Crystal; Symmetry; System; Theory; Remark; Result
CaHfV2O8; I-4m2; at 600 K; r²SCAN; -; "wavenumber below which modes carry 50% of the heat in a polycrystal with 100 nm grains 79 1/cm; wavenumber below which modes carry 90% of the heat in a polycrystal with 100 nm grains 357 1/cm"
Cu3Au-type Ni3Pt; -; -; r²SCAN; -; "pressure coefficient dω/dp of the highest optical phonon 2.8 cm-1/GPa; mode Grüneisen parameter γ(ω_max) 2.38; minimum mode Grüneisen parameter for frequencies at or above 50 cm-1 2.1; bulk modulus B 224 GPa"
ordered Sn0.8Ge0.2Te; I4; -; r2SCAN+SOC; The undoped crystal's own electrons and holes change the coefficient by 10 μV/K or more up to 10¹⁹ per cm³ at 600 K and up to 10²⁰ at 900 K, and the second set's often at heavier doping and lower temperature too. Those values hang on the gap, and on giving electrons and holes the same relaxation time. r2SCAN usually makes a gap too narrow. HSE06 gives these bands a gap of 0.35 eV; "intrinsic thermopower at 300 K 71 μV/K; intrinsic thermopower at 600 K 77 μV/K; intrinsic thermopower at 900 K 59 μV/K"
NbTe3; Cmcm; -; PBEsol+SOC; -; "resistivity ρa at T = 300 K 27 μΩ-cm; ρb(300 K) 180 μΩ-cm; c-axis resistivity at 300 K 95 μΩ-cm"
Cs2KRh(CN)6; P2_1/c; free carriers (electrons); r2SCAN+SOC; The electrons are so heavy that they may hop rather than move in bands, which the calculation assumes; "Seebeck coefficient S at T = 600 K and doping concentration 1e+18 cm⁻³ -779 μV/K; Seebeck coefficient S at T = 600 K and doping concentration 1e+19 cm⁻³ -581 μV/K; Seebeck coefficient S at T = 600 K and doping concentration 1e+20 cm⁻³ -382 μV/K; Seebeck coefficient S at T = 600 K and doping concentration 1e+21 cm⁻³ -177 μV/K"
zinc chloride (ZnCl2); Pna2_1; -; r2SCAN+rVV10; -; specific heat cv at 298 K 0.510 kJ/(kg K)
MgNi2TeO6; P2_1/c; -; r2SCAN+U; -; "vibrational Helmholtz energy A_vib at 50 K 70 meV/atom; vibrational Helmholtz energy A_vib at 100 K 69 meV/atom; vibrational Helmholtz energy A_vib at 200 K 61 meV/atom; vibrational Helmholtz energy A_vib at 298 K 46 meV/atom; vibrational Helmholtz energy A_vib at 600 K -34 meV/atom; vibrational Helmholtz energy A_vib at 1000 K -196 meV/atom"
In3MoO7; P2_1; -; HSE06; -; "electronic dielectric constant 5.05; refractive index 2.25; birefringence δ 0.102; below-gap reflectance 0.147; electronic polarizability 18.3 Å³ per formula unit"
lithium tellurite (Li2TeO3); C2/c; at 300 K; r2SCAN+rVV10; -; "Λ_median of heat-carrying phonons 25 nm; median group velocity of heat-carrying phonons 2.3 km s⁻¹; median lifetime of heat-carrying phonons 11 ps"
La5BiTe4; I4/mmm; -; r²SCAN; -; phonon energy ħω below which 50% of the resistivity ρ(77 K) arises 9.0 meV
phosphorus (P); P-3m1; free carriers (electrons); HSE06+SOC; -; "Seebeck coefficient S at T = 600 K and doping concentration 1e+18 cm⁻³ -611 μV/K; Seebeck coefficient S at T = 600 K and doping concentration 1e+19 cm⁻³ -416 μV/K; Seebeck coefficient S at T = 600 K and doping concentration 1e+20 cm⁻³ -229 μV/K; Seebeck coefficient S at T = 600 K and doping concentration 1e+21 cm⁻³ -95 μV/K"
Sr2NdBiO6; P21/c; at 300 K; r²SCAN; -; "wavenumber below which modes carry 50% of the heat in a polycrystal with 100 nm grains 59 1/cm; wavenumber below which modes carry 90% of the heat in a polycrystal with 100 nm grains 221 1/cm"